First-principles data

crystal	space group	theory	remark	mixing energy relative to AlF3 and AlCl3 in the Pm-3m structure [meV atom⁻¹]
Al2Cl3F3	Fmmm, no. 69	vdW-DF-cx	doubtful: it includes the strain energy of another functional's geometry	78.45